DFT results

With PBE, we obtain for the (010) face of Al₅GaP₂As₄ (space group Cm) (18.0 Å thick film) a mean distance to the closest neighbouring atom of 2.412 Å, a separation of the film's two opposite outermost atomic planes of 16.69 Å and a minimum atomic pair distance r_min of 2.341 Å.
Calculations on the (100) face of MoNb (space group Cmmm) (4.8 Å thick film) with PBE yield a mean distance to the closest neighbouring atom of 2.671 Å, a separation of the film's two opposite outermost atomic planes of 2.951 Å and a minimum atomic pair distance r_min of 2.648 Å.
With PBEsol, we obtain for the (11-20) face of Al₂Ru₄TaTi (space group R-3m) (8.6 Å thick film) a mean distance to the closest neighbouring atom of 2.551 Å, a separation of the film's two opposite outermost atomic planes of 6.588 Å and a minimum atomic pair distance r_min of 2.504 Å.
Calculations on an ultrathin sheet of WSeTe (space group P6₃mc) (4L) with r2SCAN+D3(BJ) yield a mean distance to the closest neighbouring atom of 2.602 Å, a separation of the outermost nuclei along the surface normal of 23.92 Å and an average spacing between neighboring layers of 6.816 Å.
Calculations on the (001) surface of B20 NiSi (space group P213) (11.2 Å film) with r2SCAN yield a mean distance to the closest neighbouring atom of 2.309 Å, a separation of the film's two opposite outermost atomic planes of 9.858 Å and a minimum atomic pair distance r_min of 2.250 Å.
Calculations on the (11-20) face of Zn₄HgSe₃Te₂ (space group R3m) (6.2 Å thick film) with PBEsol yield a mean distance to the closest neighbouring atom of 2.477 Å, a separation of the film's two opposite outermost atomic planes of 5.146 Å and a minimum atomic pair distance r_min of 2.381 Å.
With PBEsol, we obtain for the (001) face of FeAs₄ (space group C2/c) (14.8 Å thick film) (remark: doubtful) a mean distance to the closest neighbouring atom of 2.307 Å, a separation of the film's two opposite outermost atomic planes of 12.77 Å and a minimum atomic pair distance r_min of 2.207 Å.
With r2SCAN+D3(BJ), we obtain for an ultrathin sheet of SrSbSe₂F (space group P4/nmm) (2L) a mean distance to the closest neighbouring atom of 2.584 Å, a separation of the outermost nuclei along the surface normal of 25.60 Å and an average spacing between neighboring layers of 14.30 Å.
With PBE, we obtain for the (10-11) face of ilmenite sodium metaantimonate (space group R-3) (18.0 Å thick film) a mean distance to the closest neighbouring atom of 2.062 Å, a separation of the film's two opposite outermost atomic planes of 17.64 Å and a minimum atomic pair distance r_min of 1.867 Å.
With PBE, we obtain for the (110) surface of LaTaN2F2 (space group Cmc21) (7.5 Å film) a mean distance to the closest neighbouring atom of 2.003 Å, a separation of the film's two opposite outermost atomic planes of 6.989 Å and a minimum atomic pair distance r_min of 1.828 Å.
Calculations on the (11-20) face of 2H-barium manganese trioxide (space group P6₃/mmc) (11.5 Å thick film) with PBE (remark: not the ground state) yield a mean distance to the closest neighbouring atom of 2.071 Å, a separation of the film's two opposite outermost atomic planes of 10.85 Å and a minimum atomic pair distance r_min of 1.846 Å.
With r2SCAN, we obtain for the (010) face of Ge₂BiSbTe₅ (space group Cm) (12.1 Å thick film) a mean distance to the closest neighbouring atom of 2.793 Å, a separation of the film's two opposite outermost atomic planes of 9.757 Å and a minimum atomic pair distance r_min of 2.720 Å.
Calculations on the (111) face of Bi₂Au (space group Fm-3m) (12.3 Å thick film) with PBE yield a mean distance to the closest neighbouring atom of 3.052 Å, a separation of the film's two opposite outermost atomic planes of 10.18 Å and a minimum atomic pair distance r_min of 3.036 Å.
With PBEsol, we obtain for the (11-20) surface of LiVOS (space group R3m) (4.4 Å film) (remark: doubtful: the cells may differ in a second way, such as a distortion that only some of them made, so their differences needn't come from the stated change) a mean distance to the closest neighbouring atom of 1.964 Å, a separation of the film's two opposite outermost atomic planes of 3.975 Å and a minimum atomic pair distance r_min of 1.828 Å.
With PBE, we obtain for the (100) surface of η2-AlCu (space group C2/m) (10.9 Å film) a mean distance to the closest neighbouring atom of 2.465 Å, a separation of the film's two opposite outermost atomic planes of 9.699 Å and a minimum atomic pair distance r_min of 2.344 Å.
With PBE, we obtain for the (11-20) face of calcium subnitride (Ca₂N) (space group R-3m) (3.6 Å thick film) a mean distance to the closest neighbouring atom of 2.202 Å, a separation of the film's two opposite outermost atomic planes of 1.887 Å and a minimum atomic pair distance r_min of 2.202 Å.
Calculations on the (110) face of NiFe₂Mn (space group P4/mmm) (3.4 Å thick film) with LDA yield a mean distance to the closest neighbouring atom of 2.388 Å, a separation of the film's two opposite outermost atomic planes of 1.940 Å and a minimum atomic pair distance r_min of 2.363 Å.
With PBE, we obtain for the (11-20) surface of MgZnO2 (space group P3m1) (9.9 Å film) a mean distance to the closest neighbouring atom of 1.946 Å, a separation of the film's two opposite outermost atomic planes of 8.286 Å and a minimum atomic pair distance r_min of 1.881 Å.
Calculations on an ultrathin sheet of Bi₄AsTe₄Cl (space group C2/m) (2L) with PBE+D3(BJ) yield a mean distance to the closest neighbouring atom of 3.026 Å, a separation of the outermost nuclei along the surface normal of 17.15 Å and an average spacing between neighboring layers of 9.875 Å.
With PBEsol, we obtain for the (0001) face of tellurium-I (8.0 Å thick film) (remark: doubtful) a mean distance to the closest neighbouring atom of 2.947 Å and a minimum atomic pair distance r_min of 2.947 Å.
With LDA, we obtain for the (110) face of AlInSc₃N₅ (space group I4mm) (4.4 Å thick film) a mean distance to the closest neighbouring atom of 2.068 Å, a separation of the film's two opposite outermost atomic planes of 2.319 Å and a minimum atomic pair distance r_min of 1.930 Å.
Calculations on the (010) face of NiTiGe (space group Pnma) (5.6 Å thick film) with r2SCAN yield a mean distance to the closest neighbouring atom of 2.395 Å, a separation of the film's two opposite outermost atomic planes of 4.231 Å and a minimum atomic pair distance r_min of 2.313 Å.
With PBE, we obtain for the (11-20) surface of InGaAlAs3 (space group P3m1) (4.2 Å film) a mean distance to the closest neighbouring atom of 2.469 Å, a separation of the film's two opposite outermost atomic planes of 2.884 Å and a minimum atomic pair distance r_min of 2.421 Å.
Calculations on the (001) face of α-PbO2-type titania (9.8 Å thick film) with r2SCAN yield a mean distance to the closest neighbouring atom of 1.837 Å, a separation of the film's two opposite outermost atomic planes of 8.950 Å and a minimum atomic pair distance r_min of 1.815 Å.
Calculations on the (010) surface of HfZrSi2 (space group Pmc21) (5.2 Å film) with PBEsol yield a mean distance to the closest neighbouring atom of 2.546 Å, a separation of the film's two opposite outermost atomic planes of 4.189 Å and a minimum atomic pair distance r_min of 2.408 Å.
With LDA, we obtain for the (100) face of FeB-type hafnium monosilicide (13.6 Å thick film) a mean distance to the closest neighbouring atom of 2.530 Å, a separation of the film's two opposite outermost atomic planes of 11.96 Å and a minimum atomic pair distance r_min of 2.403 Å.
Calculations on the (010) face of marcasite-type ruthenium ditelluride (9.6 Å thick film) with PBEsol yield a mean distance to the closest neighbouring atom of 2.561 Å, a separation of the film's two opposite outermost atomic planes of 8.178 Å and a minimum atomic pair distance r_min of 2.485 Å.
With PBE+D3(BJ), we obtain for an ultrathin sheet of silver(I) fluorosulfate (AgSO₃F) (space group C2/m) (2L) a mean distance to the closest neighbouring atom of 1.614 Å, a separation of the outermost nuclei along the surface normal of 12.30 Å and an average spacing between neighboring layers of 5.707 Å.
Calculations on the (10-10) face of MoWC₂ (space group P-3m1) (5.1 Å thick film) with PBE yield a mean distance to the closest neighbouring atom of 2.110 Å, a separation of the film's two opposite outermost atomic planes of 3.769 Å and a minimum atomic pair distance r_min of 2.099 Å.
Calculations on a (110) film of Pt2CdZn (about 8 Å thick, with Ag for the outermost Cd) with PBEsol yield a mean distance to the closest neighbouring atom of 2.619 Å, a separation of the outermost nuclei along the surface normal of 6.317 Å and a first-neighbor distance from a substitutional site to the film's host atoms of 2.885 Å.
Calculations on the (001) face of gold (Au) (6.2 Å thick film) with r2SCAN yield a mean distance to the closest neighbouring atom of 2.908 Å, a separation of the film's two opposite outermost atomic planes of 4.079 Å and a minimum atomic pair distance r_min of 2.908 Å.
With PBEsol, we obtain for the (001) face of beta-NbNO (7.6 Å thick film) a mean distance to the closest neighbouring atom of 1.927 Å, a separation of the film's two opposite outermost atomic planes of 7.243 Å and a minimum atomic pair distance r_min of 1.885 Å.